r²SCAN predicts that the (111) surface plane of CoNi (space group I4$_{1}$/amd) has a surface energy of 2.55 J/m².
r²SCAN gives the (130) surface of Zn7InCrSn3ON11 (space group Pmn21) (no spin) (remark: may be polar) a surface energy of 1.28 J/m².
r²SCAN predicts that the (100) surface plane of NiBeP (space group Pnma) (without spin polarization) has a surface energy of 0.23 J/m².
r²SCAN gives the (133) surface of Na2CaCrRe2B9P15 (space group Cm) (no spin) (remark: may be polar) a surface energy of 1.68 J/m².